Calculations on a free-standing (100) nanofilm (thickness 1.02 nm) of Al3Sc [Pm-3m] (5 atomic planes, Al termination on each side, ordered O adsorption on the top surface at 6 atoms nm⁻², [011] transport at 300 K) with r2SCAN (remark: not checked against measurements) yield a ballistic conductance divided by width (Gb/W) of 5.76 G₀/nm, a G_ballistic/A of 0.437 ×10¹⁵ S/m², a ballistic conductance per area normalized to the bulk value of 0.765, a relative conductivity σ/σ_bulk (constant-τ approximation, same τ for both) of 0.663 and a G_bal/G_bal,clean along the same crystal direction of 0.830.

With B2GP-PLYP-D3(BJ)//ωB97X-D3(BJ), we obtain for the gas-phase dissociative ionization e⁻ + MoCpH2 → MoCpH + H⁺ + 2 e⁻ (remark: not checked against measurements; a ground state's spin is unsure) a thermochemical threshold at 0 K of 16.22 eV.

With RPBE + transition-state theory with a kT/h prefactor, we obtain for an O vacancy near the interface of orthorhombic Hf0.5Zr0.5O2(100) on amorphous SiO2 (5.0 Å into the amorphous SiO2 from interface 1, total charge 0, reaction: Si-Si + H2O → Si-OH + H-Si) (remark: one path at one site in one model; may include a change elsewhere in the stack; the start differs between HSE06 and r2SCAN; not checked against measurements) a common logarithm of the forward rate coefficient in s⁻¹, with zero-point correction, at 125 °C of -2.2 and a common logarithm of the forward rate coefficient in s⁻¹, with zero-point correction, at 400 °C of 4.2.

Calculations on the reaction Ga-O + H2 → Ga-H + H-O of one molecule with one Ga-O bond in amorphous InGaZnO4 (at one 2.01 Å bond picked as typical, with the attacked Ga bonded to 5 O, and the leaving O to 2 Ga and 2 Zn at angles of 89°, 106° and 126° to the bond) with r²SCAN+rVV10 (remark: not checked against measurements; a learned potential made the glass; other bonds change too; the search is unsure in glasses with a metal) yield a pre-reactive complex energy relative to the separated reactants (free molecule and empty glass) of 1.80 eV.

With r²SCAN+rVV10, we obtain for single sodium adatom on suspended monolayer GaS without defects (at the top of the penetration barrier) an out-of-plane distance from the center plane of the sheet of 1.36 Å, a net Bader charge of Na of 0.82 e, a μ_Na (Hirshfeld) of 0.03 Bohr magnetons, a net spin moment of 1 Bohr magnetons, a shortest Na–S distance d_min of 2.42 Å and a shortest Na–Ga distance d_min of 2.50 Å.

Calculations on the gas-phase ion-pair dissociation e⁻ + CF3CH2CHF2 → CHF2CH2CF2⁺ + F⁻ + e⁻ (parent molecule: 1,1,1,3,3-pentafluoropropane) with ωB97M-V//ωB97X-D3(BJ) (remark: not checked against measurements) yield a thermochemical threshold at 0 K of 9.97 eV.

With LAK on r²SCAN geometries, we obtain for an O atom (bonded to 3 In; to 3 In and 1 Zn without the defect; 2.66 Å from the defect) at an O vacancy holding one H (charge +1; as H on metal; the missing O was bonded to 2 In and 2 Zn; nearest metals Zn at 1.9 Å, In at 2.1 Å, In at 2.9 Å, Zn at 3.1 Å and Ga at 3.1 Å) in amorphous In-Ga-Zn oxide (In:Ga:Zn = 3:1:2) (remark: such values missed their lab check; a learned potential made the glass; the sign means little, as η is near 1) a nuclear quadrupole coupling constant C_Q of ¹⁷O of -3.42 MHz.

With HSE06 on r²SCAN geometries, we obtain for an O atom (bonded to 1 In and 3 Zn; 2.87 Å from the defect) at interstitial H (charge +1; as a hydroxyl; nearest metals Ga at 2.4 Å, Zn at 2.6 Å, Zn at 2.7 Å, Zn at 2.8 Å and Ga at 3.2 Å) in amorphous oxide with a metal composition of In:Ga:Zn = 1:3:6 (remark: such values missed their lab check; a learned potential made the glass) a nuclear quadrupole coupling constant C_Q of ¹⁷O of 2.13 MHz.

With rev-vdW-DF2, we obtain for the band of the bend of OH bonded to Si (2 modes per cell) at the reacting site after the step O-MoCl4* + H2O → O-MoCl3(OH)* + HCl (earlier: MoCl5 binds at O-H and loses Cl as HCl) on (101)-oriented alpha-cristobalite SiO2 with 4.9 Q3 Si-OH surface sites per nm² (simulation cell of 1.6 nm²) (remark: such values missed their lab check in r2SCAN+rVV10; the product may have lower forms) an intensity-weighted harmonic frequency ΣI_iω_i/ΣI_i of 982 cm^-1.

With r2SCAN, we obtain for an extra O atom in amorphous TiSi (mean over cells) (remark: not checked against measurements; a learned potential made the glass) a zero-point correction to the activation energy of permeation (from triplet O2 gas) of 0.01 eV.

Calculations on interstitial N in HfZrO4 [Pc] (polar orthorhombic phase, Hf and Zr in alternate (001) planes, charge +2, spin 1/2, about C1 symmetry, nucleus: O with 1 N at 1.31 Å, 2 Hf at 2.17 to 2.29 Å and 1 Zr at 2.74 Å, 1.31 Å from the atom with the most spin) with r²SCAN on HSE06 geometries yield a nuclear quadrupole coupling constant of ¹⁷O of -11.3 MHz and a local spin population from Voronoi analysis of 0.190 electrons.

Calculations on CHCHCHCHCHCHCHCH(a) → CHCHCHCHCHCHCCH(a) + H(a) on the Cu(111) facet with rev-vdW-DF2 (remark: this method missed its lab check) yield an activation energy from the adsorbed reactant of 1.50 eV.